The N-P pair (interstitial N and P on Cu's site) in Cu (Fm-3m) (108-site supercell) was studied in r2SCAN meta-GGA (remark: not checked against measurements; only an order of magnitude, with no vibrational entropy), where its log10 of the equilibrium pairing constant (the pairs' concentration over the product of the lone atoms', all per host atom, in dilute solution at 100 °C) equals 7.1 and its log10 of the equilibrium pairing constant (the pairs' concentration over the product of the lone atoms', all per host atom, in dilute solution at 400 °C) equals 4.3.
The H-O pair (interstitial H and interstitial O) in Al (Fm-3m) (108-site supercell) was studied in r2SCAN meta-GGA (remark: not checked against measurements; only an order of magnitude, with no vibrational entropy), where its log10 of the equilibrium pairing constant (the pairs' concentration over the product of the lone atoms', all per host atom, in dilute solution at 100 °C) equals 2.8 and its log10 of the equilibrium pairing constant (the pairs' concentration over the product of the lone atoms', all per host atom, in dilute solution at 400 °C) equals 1.9.